Computed values

* Sn$_{3}$AgCa [#8]: DFT (r2SCAN) mean Bader charge (Ca) 1.43 e, mean Bader charge (Ag) -0.56 e, mean Bader charge (Sn) -0.29 e
* Ge$_{3}$TeSe$_{2}$ [#36]: r2SCAN+rVV10 mean Bader charge (Ge) 0.58 e, mean Bader charge (Te) -0.39 e, mean Bader charge (Se) -0.68 e
* AgLi$_{2}$GeF$_{8}$ [#65]: DFT (r2SCAN) mean Bader charge (Li) 0.93 e, mean Bader charge (Ag) 1.28 e, mean Bader charge (Ge) 2.81 e, mean Bader charge (F) -0.74 e
* Y$_{5}$Sb$_{4}$ [#193]: r2SCAN+rVV10 mean Bader charge (Y) 1.44 e, mean Bader charge (Sb) -1.80 e
* RuAl14 [P42/mnm]: DFT (r2SCAN) mean Bader charge (Ru) -3.94 e, mean Bader charge (Al) 0.28 e
* Pt$_{9}$Co$_{4}$Ti$_{11}$ [#10]: DFT (r2SCAN) mean Bader charge (Ti) 1.46 e, mean Bader charge (Co) -0.92 e, mean Bader charge (Pt) -1.38 e
* In$_{2}$Co$_{2}$O$_{7}$ [#141]: r2SCAN+U mean Bader charge (Co) 1.71 e, mean Bader charge (In) 2.01 e, mean Bader charge (O) -1.06 e
* Zn$_{3}$CuPd$_{12}$ [#123]: DFT (r2SCAN) mean Bader charge (Pd) -0.17 e, mean Bader charge (Cu) 0.32 e, mean Bader charge (Zn) 0.58 e